Calculated properties

Task: estimate the r²SCAN+rVV10 with HSE06 band edges result for Mo on Cd's site in wurtzite CdSe (space group P63mc).
Answer: zero phonon line (hole capture at charge +1) 0.97 eV, relaxation energy (hole capture at charge +1) 0.38 eV, mean phonon energy (hole capture at charge +1) 21 meV, lower bound on the Huang Rhys factor (hole capture at charge +1) 18.3, classical barrier to nonradiative capture (hole capture at charge +1) 0.22 eV and emission width at 300 K (hole capture at charge +1) 0.34 eV

Task: estimate the DD-RSH-CAM result for substitutional W on the Ca site in cubic CaF2.
Answer: zero phonon line (electron capture at charge +3) 7.55 eV, relaxation energy (electron capture at charge +3) 3.15 eV, mean phonon energy (electron capture at charge +3) 51 meV, lower bound on the Huang Rhys factor (electron capture at charge +3) 61.2, classical barrier to nonradiative capture (electron capture at charge +3) 1.54 eV and emission peak if radiative (electron capture at charge +3) 4.40 eV

Task: estimate the hybrid DFT (HSE06) result for Ba on Si's site in diamond cubic Si (space group Fd-3m) (remark: not converged with the cell's size).
Answer: zero phonon line (electron capture at charge +1) 0.69 eV

Q: What does r²SCAN with HSE06 band edges + a polaron self-interaction correction give for substitutional In on the Hf site in hafnium oxide (HfO2) (space group Pca2_1) (remark: a charge may not be stable; this method missed its lab check on levels)?
A: The zero phonon line (electron capture at charge 0) is 5.26 eV, the relaxation energy (electron capture at charge 0) is 1.10 eV, the mean phonon energy (electron capture at charge 0) is 50 meV, the lower bound on the Huang Rhys factor (electron capture at charge 0) is 21.9, the classical barrier to nonradiative capture (electron capture at charge 0) is 3.94 eV and the emission width at 300 K (electron capture at charge 0) is 0.64 eV.

Task: estimate the DD-RSH-CAM result for substitutional Ga on the Ta site in B-Ta2O5.
Answer: zero phonon line (electron capture at charge -1) 3.46 eV, relaxation energy (electron capture at charge -1) 1.99 eV, mean phonon energy (electron capture at charge -1) 50 meV, lower bound on the Huang Rhys factor (electron capture at charge -1) 39.9, classical barrier to nonradiative capture (electron capture at charge -1) 0.27 eV and emission peak if radiative (electron capture at charge -1) 1.47 eV

Q: What does r²SCAN with HSE06 band edges give for substitutional Pb on the Ga site in beta-Ga2O3 (4i Wyckoff site, 6 O neighbours, mean distance 2.00 Å) (remark: a charge may not be stable; this method missed its lab check on levels)?
A: The zero phonon line (hole capture at charge 0) is 3.32 eV, the relaxation energy (hole capture at charge 0) is 1.18 eV, the mean phonon energy (hole capture at charge 0) is 61 meV, the lower bound on the Huang Rhys factor (hole capture at charge 0) is 19.3, the classical barrier to nonradiative capture (hole capture at charge 0) is 0.97 eV and the emission width at 300 K (hole capture at charge 0) is 0.70 eV.

Task: estimate the hybrid DFT (HSE06) result for Ta on Y's site in YAl3N4 (space group Cm) (an ordered alloy).
Answer: zero phonon line (hole capture at charge +1) 2.90 eV, relaxation energy (hole capture at charge +1) 0.90 eV, mean phonon energy (hole capture at charge +1) 70 meV, lower bound on the Huang Rhys factor (hole capture at charge +1) 12.9, classical barrier to nonradiative capture (hole capture at charge +1) 1.11 eV and emission peak if radiative (hole capture at charge +1) 2.00 eV

Q: What does hybrid DFT (HSE06) give for interstitial Al in wurtzite CdS (remark: a lower state may be missing; the guest may have taken a host atom's site; a charge may not be stable; this method missed its lab check on levels)?
A: The zero phonon line (hole capture at charge +2) is 1.58 eV, the relaxation energy (hole capture at charge +2) is 0.52 eV, the mean phonon energy (hole capture at charge +2) is 32 meV, the classical barrier to nonradiative capture (hole capture at charge +2) is 0.55 eV, the emission peak if radiative (hole capture at charge +2) is 1.07 eV and the emission width at 300 K (hole capture at charge +2) is 0.41 eV.

Q: What does r²SCAN+rVV10 with HSE06 band edges give for substitutional Cd on the W site in 2H-WSe2?
A: The zero phonon line (electron capture at charge 0) is 1.06 eV, the relaxation energy (electron capture at charge 0) is 0.05 eV and the emission width at 300 K (electron capture at charge 0) is 0.13 eV.

Q: What does hybrid DFT (HSE06) give for substitutional Ru on the Zn site in zinc-blende ZnSe (space group F-43m)?
A: The zero phonon line (electron capture at charge +1) is 1.46 eV, the relaxation energy (electron capture at charge +1) is 0.36 eV, the mean phonon energy (electron capture at charge +1) is 22 meV, the lower bound on the Huang Rhys factor (electron capture at charge +1) is 15.9, the classical barrier to nonradiative capture (electron capture at charge +1) is 0.85 eV and the emission peak if radiative (electron capture at charge +1) is 1.10 eV.

Q: What does DD-RSH-CAM give for substitutional Zn on the Sc site in ordered Sc0.125Al0.875N (space group Cm) (ordered alloy) (remark: this method missed its lab check on levels)?
A: The zero phonon line (electron capture at charge 0) is 4.35 eV, the relaxation energy (electron capture at charge 0) is 0.84 eV, the mean phonon energy (electron capture at charge 0) is 69 meV, the lower bound on the Huang Rhys factor (electron capture at charge 0) is 12.2, the classical barrier to nonradiative capture (electron capture at charge 0) is 3.65 eV and the emission peak if radiative (electron capture at charge 0) is 3.51 eV.

Q: What does DD-RSH-CAM give for substitutional Cu on the Ti site in rutile TiO2 (space group P4_2/mnm) (remark: this method missed its lab check on levels)?
A: The zero phonon line (electron capture at charge -1) is 3.06 eV, the relaxation energy (electron capture at charge -1) is 1.02 eV, the mean phonon energy (electron capture at charge -1) is 83 meV, the lower bound on the Huang Rhys factor (electron capture at charge -1) is 12.2, the classical barrier to nonradiative capture (electron capture at charge -1) is 1.03 eV and the emission peak if radiative (electron capture at charge -1) is 2.05 eV.

Task: estimate the DD-RSH-CAM result for substitutional Mg on the Cu site in cuprite Cu2O (remark: this method missed its lab check on levels).
Answer: zero phonon line (hole capture at charge 0) 1.66 eV, relaxation energy (hole capture at charge 0) 0.07 eV, emission peak if radiative (hole capture at charge 0) 1.59 eV and emission width at 300 K (hole capture at charge 0) 0.14 eV

Task: estimate the hybrid DFT (HSE06) result for interstitial Fe in C (space group Fd-3m) (remark: a lower state may be missing; this method missed its lab check on levels).
Answer: zero phonon line (hole capture at charge -1) 3.55 eV, relaxation energy (hole capture at charge -1) 0.14 eV, mean phonon energy (hole capture at charge -1) 92 meV, lower bound on the Huang Rhys factor (hole capture at charge -1) 1.5, classical barrier to nonradiative capture (hole capture at charge -1) 21.32 eV and emission peak if radiative (hole capture at charge -1) 3.42 eV

Q: What does DD-RSH-CAM give for substitutional Mg on the W site in 2H-WS2 (space group P6_3/mmc)?
A: The zero phonon line (hole capture at charge -2) is 0.96 eV, the relaxation energy (hole capture at charge -2) is 0.04 eV, the emission peak if radiative (hole capture at charge -2) is 0.92 eV and the emission width at 300 K (hole capture at charge -2) is 0.11 eV.

Task: estimate the r²SCAN with HSE06 band edges result for substitutional Fe on the Al site in alpha-Al2O3 (space group R-3c) (remark: this method missed its lab check on levels).
Answer: zero phonon line (hole capture at charge -1) 4.58 eV, relaxation energy (hole capture at charge -1) 1.09 eV, mean phonon energy (hole capture at charge -1) 89 meV, lower bound on the Huang Rhys factor (hole capture at charge -1) 12.2, classical barrier to nonradiative capture (hole capture at charge -1) 2.82 eV and emission width at 300 K (hole capture at charge -1) 0.76 eV